Calculated properties

WS2, isolated sheet, uniaxial ΔL/L0 = +1.6% along the in-plane direction orthogonal to a shortest lattice vector by HSE06@PBE => calculated band gap 2.24 eV
rhombohedral Al4C3, ε_biax = -0.8% in the (0001) plane by DFT-PBE => cell length a 3.327 Å, unit cell dimension c 25.18 Å, density 2.971 g cm⁻³, mean nearest-neighbour (NN) spacing 1.968 Å, smallest first-neighbour distance of carbon 1.928 Å, d_max from C to its first coordination shell 2.192 Å; vs observed: unstrained Al4C3 (D7_1 type, R-3m): a = 3.33, c = 24.98 Å; unstrained Al4C3 (hexagonal, R-3m): density 2.95 g/cm³ (298 K)